HfO2/SiO2 gate stack on Si0.75Ge0.25(001) biaxially strained to Si, O atom (bonded to 1 Si at 1.66 Å and 1 P at 1.66 Å with an angle of 152°; bonded to the added P; 0.1 Å into the Si0.75Ge0.25 from the Si0.75Ge0.25/SiO2 interface at the channel's upper face) at a Si dangling bond (backed by one Ge, one O and one Si) with P in place of the Si (charge 0; 0.5 Å into the Si0.75Ge0.25 from the Si0.75Ge0.25/SiO2 interface at the channel's upper face) in a stack
functional: r2SCAN ΔSCF on HSE06 geometries
remark: atoms' shifts narrowly missed their lab check; one small model of the interface; the alloy is an ordered stand-in; includes this model's interface dipole
O 1s core-level shift (CLS) referenced to the mean binding energy within the a-SiO2 on the channel's upper side in the absence of the defect: -0.89 eV

Si2N2O (Cmc21), F on O's site, charge +1, atom: O with 2 Si at 1.62 Å, 3.3 Å from the defect
functional: HSE06 ΔSCF on r2SCAN geometries
remark: such values missed their lab check
ΔE_B(O 1s) relative to the perfect crystal: 0.68 eV

Al2O3-covered GaN(0001), O atom (bonded to 3 Al at 1.77 to 1.84 Å; 3.3 Å into the amorphous Al2O3 from the interface at the N face (000-1) of GaN) in a stack
functional: PBEsol ΔSCF on HSE06 geometries
remark: atoms' shifts narrowly missed their lab check; one small model of the interface; the glass has partly ordered
core-level shift (CLS) of O 1s from its mean binding energy at interior sites of the amorphous Al2O3: -0.35 eV
O 1s BE shift due to initial-state effects, relative to the average BE inside the a-Al2O3 layer: -0.36 eV
O 1s final-state shift vs. the mean BE inside the a-Al2O3 layer: 0.01 eV

amorphous Al2O3 on amorphous In3GaZn2O8, O atom (bonded to 3 Al at 1.76 to 1.79 Å; 1.4 Å into the amorphous Al2O3 from the interface) in a stack
functional: r2SCAN ΔSCF on HSE06 geometries
remark: atoms' shifts narrowly missed their lab check; one small model of the interface; includes this model's interface dipole
core-level shift (CLS) of O 1s from its mean binding energy at interior sites of the amorphous In3GaZn2O8: 1.65 eV

hydroxylated wurtzite ZnO(0001), with 5.6 bridging OH per nm², surface O atom (bonded to 4 Zn; 2.1 Å below the surface's top heavy atom; one of 6 alike)
functional: HSE06 ΔSCF on r2SCAN+rVV10 geometries
remark: the slab has an unscreened polarization field; the slab's own field lowers the top's lines by roughly 0.2 eV against the substrate's
O 1s binding energy shift relative to the substrate peak: -0.19 eV

amorphous In-Ga-Zn oxide (In:Ga:Zn = 1:2:1), O atom (of those within 4 Å) whose 1s level changes most at an O vacancy (charge +2)
functional: r2SCAN ΔSCF
remark: not checked against measurements; a learned potential made the glass; without the cell's charged background, about 0.2 eV higher per unit of positive charge; some sites include a lasting rearrangement of the glass
average O 1s chemical shift from the mean oxygen binding energy in the defect-free film (16 sites): 0.35 eV
O 1s core-level shift (CLS) from the mean O 1s BE of the defect-free film, minimum across 16 sites: -0.48 eV
O 1s binding energy minus its mean over O atoms in the defect-free film, highest of 16 sites: 0.95 eV

bare CoSi2(111), ending in a Si-Co-Si trilayer, O atom (bonded to 2 O) of intact adsorbed O3, coverage 0.91 per nm²
functional: RPBE ΔSCF on r2SCAN+rVV10 geometries
remark: not checked against measurements; at best metastable, as a reacted form is lower
core-level O 1s binding-energy shift (relative to O bonded to 2 O in gaseous O3, after adding the adsorbate-free surface's work function): -10.01 eV

Si4O5N2 film on the Si(001) substrate, O atom (bonded to 2 Si at 1.62 to 1.64 Å with an angle of 131°; 0.2 Å from the defect's centre; 3.2 Å into the amorphous Si4O5N2 from the interface) at an N vacancy (charge -1; 3.0 Å into the amorphous Si4O5N2 from the interface) in a stack
functional: HSE06 ΔSCF
remark: atoms' shifts narrowly missed their lab check; one small model of the interface; atoms move off their sites
change in the same atom's O 1s binding energy on introducing the defect: -0.02 eV

low-density a-InGaZnO4 (ρ = 5.53 g/cm³), O atom (neighbours Ga at 1.91 Å (which has 5 O), Zn at 1.92 Å (4 O), In at 2.13 Å (5 O)), quenched, defect-free, sample ID 2
functional: LAK ΔSCF on r2SCAN geometries
remark: not checked against measurements; a learned potential made the glass
ΔBE(O 1s) relative to the O mean in the defect-free film: -0.58 eV

MgO(111) after surface hydroxylation, with 13.1 OH/nm² in bridging positions, O atom (in CH3O3S; bonded to S, and to 3 Mg of the surface) of the adsorbed product of the step OH* + MeSO3H → O3SMe* + H2O, 1.09 nm⁻² coverage
functional: HSE06 ΔSCF on r2SCAN+rVV10 geometries
remark: not checked against measurements; the product may have lower forms
O 1s binding energy shift relative to O bonded to S in gas-phase methanesulfonic acid: -2.98 eV

a-GaZnO (Ga:Zn = 1:1), random atom, defect-free
functional: r2SCAN ΔSCF
remark: not checked against measurements; a learned potential made the glass
O 1s binding energy minus its mean over O atoms in the defect-free film, highest of 16 sites: 0.22 eV
site-to-site variation (1σ) in the O 1s core-level shift across 16 sites: 0.22 eV
relative O 1s binding energy (O mean in the defect-free film set to zero), mean across the 7 sites with 2 Ga + 1 Zn coordination: -0.09 eV
relative O 1s binding energy (O mean in the defect-free film set to zero), mean across the 3 sites with 1 Ga + 2 Zn coordination: -0.29 eV
relative O 1s binding energy (O mean in the defect-free film set to zero), mean across the 3 sites with 1 Ga + 3 Zn coordination: -0.09 eV
average Zn 2p chemical shift from the mean zinc binding energy in the defect-free film (4 sites): -0.17 eV

amorphous 1:3:2 indium-gallium-zinc oxide, O atom (of a hydroxyl; neighbours Zn at 2.01 Å (which has 4 O), Ga at 2.03 Å (4 O); H at 0.984 Å; 0.98 Å from the defect) at interstitial H (charge -1; as a hydroxyl; nearest metals Zn at 2.6 Å, Ga at 2.6 Å, Ga at 2.7 Å, In at 3.3 Å and In at 3.3 Å)
functional: HSE06 ΔSCF on r2SCAN geometries
remark: a learned potential made the glass; metals trap two of the electrons, and in HSE06 such forms are almost never as stable as charge +1; without the cell's charged background, about 0.2 eV higher per unit of positive charge
ΔBE(O 1s) relative to the O mean in the defect-free film: 0.92 eV

(001) silicon with Hf0.5Zr0.5O2 over an interlayer of SiO2, O atom (bonded to 2 Si at 1.60 to 1.64 Å with an angle of 140°; 3.5 Å from the defect's centre; 0.8 Å into the amorphous SiO2 from the Si/SiO2 interface at the channel's lower face) at a Si dangling bond (backed by three Si) (charge 0; spin moment 1 μB; 0.7 Å into the Si from the Si/SiO2 interface at the channel's lower face) in a stack
functional: r2SCAN ΔSCF on HSE06 geometries
remark: atoms' shifts narrowly missed their lab check; one small model of the interface; the mean of any spin-split line
change in the same atom's O 1s binding energy on introducing the defect: -0.04 eV

amorphous 4:2:3 indium-gallium-zinc oxide, O atom (of a hydroxyl; neighbours In at 2.14 Å (which has 6 O), In at 2.18 Å (6 O), In at 2.22 Å (6 O); H at 1.020 Å; 1.02 Å from the defect) at interstitial H (charge -1; as a hydroxyl; nearest metals Zn at 2.4 Å, Zn at 2.6 Å, Ga at 2.7 Å, In at 2.8 Å and In at 2.8 Å)
functional: r2SCAN ΔSCF
remark: a learned potential made the glass; metals trap two of the electrons, and in HSE06 such forms are almost never as stable as charge +1; without the cell's charged background, about 0.2 eV higher per unit of positive charge
ΔBE(O 1s) relative to the O mean in the defect-free film: 0.92 eV

a-Al2O3/a-InGaZn4O7 stack, O atom (bonded to 3 Zn at 1.91 to 2.06 Å and 1 In at 2.15 Å; 4.7 Å from the defect's centre; 2.8 Å into the amorphous InGaZn4O7 from the interface) at Si on Zn's site with added H (charge +1; 2.6 Å into the amorphous InGaZn4O7 from the interface) in a stack
functional: PBEsol ΔSCF on HSE06 geometries
remark: atoms' shifts narrowly missed their lab check; one small model of the interface; includes a wider rearrangement of the stack
change in the same atom's O 1s binding energy on introducing the defect: 0.31 eV
initial-state term of ΔE_B(O 1s) relative to the same atom in the defect-free model: 0.35 eV
ΔE_B^final(O 1s), screening term only, vs. the same atom without the defect: -0.04 eV

amorphous Al2O3 on amorphous SiO2, O atom (bonded to 1 Si at 1.72 Å and 2 Al at 1.83 to 1.85 Å; 4.2 Å from the defect's centre; 1.3 Å into the amorphous Al2O3 from the interface) at an O vacancy with added F (charge -1; 1.1 Å into the amorphous Al2O3 from the interface) in a stack
functional: r2SCAN ΔSCF on HSE06 geometries
remark: atoms' shifts narrowly missed their lab check; one small model of the interface; atoms move off their sites
change in the same atom's O 1s binding energy on introducing the defect: -0.98 eV